AlI3* → AlI2* + I* on Al-precovered Al/Ni-terminated NiAl(110) (12.8 Al/nm²) (0.94 nm² surface supercell) was studied in RPBE//rev-vdW-DF2 (remark: the clean surface's value is doubtful), where its E_TS(covered) − E_TS(clean), both relative to the gas phase equals 0.21 eV.
Within rev-vdW-DF2, the reaction ScI* → Sc* + I* on Al/Sc-terminated Al3Sc(111) precovered with 13.8 Al per nm² (1.16 nm² cell) (remark: this method missed its lab check on clean surfaces' barriers; the saddle has no imaginary mode on a rigid slab; the clean surface's value is doubtful) is found to have an E_TS(covered) − E_TS(clean), both relative to the gas phase of 0.65 eV.
Within optB88-vdW//rev-vdW-DF2, the reaction Al(Me-amd)(CH3)* → Al(Me-amd)* + CH3* on Al-terminated θ-CuAl2(001) precovered with 8.2 N per nm² (1.46 nm² cell, Me-amd: N,N'-dimethylacetamidinate) (remark: the same calculation in rev-vdW-DF2 missed its lab check on clean surfaces' barriers; the saddle has no imaginary mode on a rigid slab; the surface itself rearranges; the search may have missed a lower arrangement of the layer; may include a further rebuilding of the surface; it binds differently on the clean surface) is found to have an E_TS(covered) − E_TS(clean), both relative to the gas phase of -0.80 eV.
Within r²SCAN+rVV10//rev-vdW-DF2, the surface reaction MoO2Cl2(ads) + B(ads) → MoO2Cl(ads) + BCl(ads) on Mo(110) bearing 23.2 preadsorbed B per nm² (1.12 nm² surface supercell) (remark: the same calculation in rev-vdW-DF2 missed its lab check on clean surfaces' barriers; the barrier may be far too high, as the path may not begin at the reactant's lowest pose; it binds differently on the clean surface) is found to have an E_TS(covered) − E_TS(clean), both relative to the gas phase of 4.21 eV.
Within r²SCAN+rVV10//rev-vdW-DF2, the reaction H2* → 2 H* on Ru(0001) precovered with 1.3 dmpd per nm² (1.59 nm² cell, dmpd: 2,4-dimethylpentadienyl) (remark: the same calculation in rev-vdW-DF2 missed its lab check on clean surfaces' barriers; the clean surface's cell may differ in width) is found to have an E_TS(covered) − E_TS(clean), both relative to the gas phase of 0.06 eV.
MoO2Cl2* dissociation to MoOCl2* + O* over O-precovered (7.3 nm⁻²), Si-terminated tetragonal MoSi2(112) (1.24 nm² surface supercell) was studied in r²SCAN+rVV10//rev-vdW-DF2 (remark: the same calculation in rev-vdW-DF2 missed its lab check on clean surfaces' barriers; the layer has a lower arrangement that the search missed; the surface itself rearranges; may include a further rebuilding of the surface; only an estimate, as no saddle converged; the clean surface's value is doubtful), where its E_TS(covered) − E_TS(clean), both relative to the gas phase equals -0.62 eV.
the reaction Co(iPr-dad)2* → Co(CH3CH(CH3)NCHCNCH(CH3)CH3)(iPr-dad)* + H* on Co/Si-terminated CoSi(100) precovered with 20.5 Co per nm² (1.56 nm² cell, iPr-dad: 1,4-diisopropyl-1,4-diazabutadiene) was studied in optB88-vdW//rev-vdW-DF2 (remark: the same calculation in rev-vdW-DF2 missed its lab check on clean surfaces' barriers; a structure isn't fully relaxed; it binds differently on the clean surface), where its E_TS(covered) − E_TS(clean), both relative to the gas phase equals -1.70 eV.
Within rev-vdW-DF2, the surface reaction CHC(C)O_ads → CCO_ads + CH_ads on Rh(211) with an O precoverage of 16.9 × 10¹⁴ atoms/cm² (1.07 nm² surface supercell) (remark: this method missed its lab check on clean surfaces' barriers; the layer has a lower arrangement that the search missed; the surface itself rearranges; the layer rearranges into a higher form than its reference, and a lower one may exist; may include a further rebuilding of the surface; the layer is metastable) is found to have an E_TS(covered) − E_TS(clean), both relative to the gas phase of 2.04 eV.
Si2H6* → SiH3SiH2* + H* on Si-precovered Ni/Si-terminated NiSi(111) (2.6 Si/nm²) (1.16 nm² surface supercell) was studied in RPBE//rev-vdW-DF2 (remark: it binds differently on the clean surface; the clean surface's value is doubtful), where its E_TS(covered) − E_TS(clean), both relative to the gas phase equals 0.45 eV.
Within r²SCAN+rVV10//rev-vdW-DF2, O2 dissociation (O2* → 2 O*) on Ir(111) with 3.1 preadsorbed acac ligands per nm² (1.61 nm² cell, acac: acetylacetonate) (remark: the same calculation in rev-vdW-DF2 missed its lab check on clean surfaces' barriers; the layer has a lower arrangement that the search missed; the barrier may be far too high, as the path may not begin at the reactant's lowest pose; counts from the reactant's rearranged layer; the top may be too high, as its layer is in a higher form than the reactant's; the search may have missed a lower arrangement of the layer; the clean surface's cell may differ in width) is found to have an E_TS(covered) − E_TS(clean), both relative to the gas phase of 0.21 eV.
Within rev-vdW-DF2, the reaction SiH2Cl2* → SiH2Cl* + Cl* on Si-terminated C54-TiSi2(111) precovered with 10.3 Cl per nm² (1.36 nm² surface supercell) (remark: this method missed its lab check on clean surfaces' barriers; the layer has a lower arrangement that the search missed; the surface itself rearranges; counts from the reactant's rearranged layer; may include a further rebuilding of the surface; only an estimate, as no saddle converged; it binds differently on the clean surface; the clean surface's value is doubtful) is found to have an E_TS(covered) − E_TS(clean), both relative to the gas phase of 3.07 eV.
the reaction Si2H6* → SiH3SiH2* + H* on Si-terminated CoSi2(111) precovered with 3.6 CO per nm² (1.12 nm² surface supercell) was studied in optB88-vdW//rev-vdW-DF2 (remark: the same calculation in rev-vdW-DF2 missed its lab check on clean surfaces' barriers; the clean surface's value is doubtful; it binds differently on the clean surface), where its E_TS(covered) − E_TS(clean), both relative to the gas phase equals 0.56 eV.